Computed values

formula  space group  functional  remark  ΔE relative to Pna21 [meV atom⁻¹]
ZnCl2  R-3m  PBE+D3(BJ)  -  27.34
GaLiO2  No. 123  DFT-PBE  -  229.7
chalcopyrite MgN2Si  -  DFT-PBEsol  -  28.40
GeN2Zn  No. 156  DFT-PBE  doubtful: it includes the strain energy of another functional's geometry  190.8
low cristobalite (O2Si)  -  PBE+D3(BJ)  -  -1.83